Computed values

We ran PBE0-D3(BJ)//ωB97X-D3(BJ) on the ligand-exchange pathway from Al(CH3)2Cl + SiCl(CH3)3 to Al(CH3)Cl2 + Si(CH3)4 in the gas phase (remark: not checked against measurements) and found that its ΔrH(298 K) is -42.0 kJ mol⁻¹. When a Si interstitial defect (Si_{i}) in ordered Mg0.75Cd0.25Te (P-43m, no. 215) (alloy with ordered site occupancies) is calculated with r2SCAN+rVV10 with HSE06 band edges (remark: a lower state may be missing; the guest may have taken a host atom's site; spin-orbit coupling matters here, and is left out; an unsure finite-size correction; the host's gap may be too narrow), the transition level (2+/4+) above Ev is 0.30 eV and the transition level (2+/4+) below Ec is 2.45 eV. When polar orthorhombic (Pca21) ZrO2 with V on 3.12% of the cation sites and N on 1.56% of the anion sites (stress-free, one quasi-random Zr31VO63N cell) is calculated with HSE06 (remark: not checked against measurements), the Hill-averaged bulk modulus is 195 GPa and the GH is 102 GPa. When an O atom (bonded to 4 In; 3.65 Å from the defect) at interstitial H (charge -1; as a hydroxyl; nearest metals Zn at 2.5 Å, In at 2.5 Å, In at 2.7 Å, In at 2.8 Å and In at 3.0 Å) in amorphous In-Ga-Zn-O (In:Ga:Zn = 4:1:1) is calculated with r2SCAN (remark: not checked against measurements; a learned potential made the glass; metals trap two of the electrons, and in HSE06 such forms are almost never as stable as charge +1; includes a lasting rearrangement of the glass; without the cell's charged background, about 0.2 eV higher per unit of positive charge; with the core hole its sign may differ), the initial-state O 1s binding energy relative to the average for oxygen in the defect-free film is 0.43 eV and the initial-state O 1s core-level binding energy shift relative to the same atom in the defect-free structure is 0.35 eV.